DFT results

## WCu (R-3m)
PBE+SOC results
density of states within about 0.2 eV of the Fermi level: 0.561 states/eV per atom
mean Fermi velocity: 5.690 10⁵ m/s

## half-Heusler MgAuSn, +2.4% uniaxial deformation along [110]
PBE+D3 results
density of states within about 0.2 eV of the Fermi level: 0.333 states/eV per atom
mean Fermi velocity: 10.14 10⁵ m/s
energy relative to the unstrained cell: 3.698 meV/atom
uniaxial stress, positive in tension: 2.018 GPa

## V2SeTe3 (P3m1)
DFT-LDA results
density of states within about 0.2 eV of the Fermi level: 0.908 states/eV per atom
spin polarisation near the Fermi level: -12.49 %
largest spin moment on one atom: 0.490 μB

## ThC (thorium monocarbide) (Fm-3m), in the ThN lattice
rVV10 results
density of states within about 0.2 eV of the Fermi level: 0.576 states/eV per atom
mean Fermi velocity: 5.065 10⁵ m/s
shear modulus (Hill average): 81.04 GPa
Young's modulus (Hill average): 211.4 GPa
elastic constant C11: 304.4 GPa
elastic constant C12: 117.8 GPa

## AgCu2In (F-43m), external pressure of 8 GPa
GGA-PBEsol results
density of states within about 0.2 eV of the Fermi level: 0.256 states/eV per atom
mean Fermi velocity: 13.09 10⁵ m/s

## W3Zr2Si4 (C2/m)
TPSS results
density of states within about 0.2 eV of the Fermi level: 0.555 states/eV per atom

## V2O2Te (I4_1md), external pressure of 10 GPa
GGA-PBEsol results
density of states within about 0.2 eV of the Fermi level: 0.788 states/eV per atom
largest spin moment on one atom: 0.000 μB

## Mn5FeSi2 (Amm2)
r²SCAN results
density of states within about 0.2 eV of the Fermi level: 0.659 states/eV per atom
spin polarisation near the Fermi level: -34.78 %
largest spin moment on one atom: 3.135 μB

## NbWS3Te (P3m1), -3% biaxial strain in the (0001) plane, other dimensions held
rev-vdW-DF2 results
density of states within about 0.2 eV of the Fermi level: 0.347 states/eV per atom

## PrBi2O4I (P4/mmm)
GGA-PBEsol results
density of states within about 0.2 eV of the Fermi level: 1.048 states/eV per atom
spin polarisation near the Fermi level: 97.01 %
largest spin moment on one atom: 1.795 μB

## HfTi2Ni2Si3 (Pm), +3% biaxial strain parallel to (001)
GGA-PBEsol results
density of states within about 0.2 eV of the Fermi level: 1.025 states/eV per atom
energy relative to the unstrained cell: 5.887 meV/atom
mean in-plane stress, positive in tension: 2.515 GPa

## AgAu4Sb (P-6m2)
revTPSS results
density of states within about 0.2 eV of the Fermi level: 0.294 states/eV per atom